First-principles data

Compound & System & Method & Remark & Equilibrium defect charge state across the full band gap of Si$_{0.75}$Ge$_{0.25}$ [e] \\
\hline
Si dangling bond (backed by three O) with B in place of the Si near the interface of SiO2 on Si0.75Ge0.25(001) strained to Si & 3.6 Å into the amorphous SiO2 from interface 2 & HISS & one site in one model; shallow levels aren't counted & 0.00 \\